Simulation summary

| formula | functional | length of the newly formed Rh–I bond in the first product [Å] | Rh–I Mayer bond order in the first product (new bond) | q_Hirshfeld(Rh) in product 1 [e] | r(H–C) for the bond formed in the second product [Å] | H–C Mayer bond order in the second product (new bond) |
|---|---|---|---|---|---|---|
| gas-phase reaction Rh(CH2CHCH2)(CO)2 + HI → RhI(CO)2 + CH3CHCH2 | ωB97X-D3(BJ) | 2.53 | 0.92 | 0.21 | 1.10 | 0.96 |